DFT results

When tetragonal indium(III) nitride (InN) (#139) (under -2.4% of biaxial strain in the (001) plane) is calculated with WC (remark: doubtful: the average over energy may be far from the value at the Fermi level itself, and can even change the other way), the D(E) averaged from about 0.4 eV below to about 0.4 eV above EF is 0.105 states/eV per atom.